Simulation summary

| Crystal | Method | Remark | Adatom binding energy at the foot of the step, relative to the free atom (negative if bound) [eV] |
|---|---|---|---|
| isolated In adatom at the A-type step (square microfacet) of Al(111) | RPBE | the same calculation in r2SCAN+rVV10 missed its lab check on metal adatoms | -2.307 |